Computed values

We ran GGA-PBEsol on ordered Ba0.5SrCa1.5SiCl2 [C2] (remark: doubtful: it relaxed to a cell whose proportions differ from the given one's by over 8%) and found that its bulk modulus is 26 GPa.